Calculated properties

a-Ta2O5 (4.7 OH/nm²), reaction O-H* + HfCl4 → O-HfCl3* + HCl at a full inhibitor layer of acetylacetone (enol) (bound by Hacac + OH* → C5H7O2* + H2O; 3.1 per nm²), less one molecule per cell,, 1.27 nm² supercell / optB88-vdW//r²SCAN+rVV10 (remark: not checked against measurements; from a constrained structure, not a true saddle; one patch of a glass that a learned potential made; the slab has a lower form) / TS energy relative to separated reactants: -1.78 eV / reaction barrier from the adsorbed state: 0.73 eV / ΔE‡ shift of the TS level by the inhibitor (inhibited − uninhibited, best site on each): -0.45 eV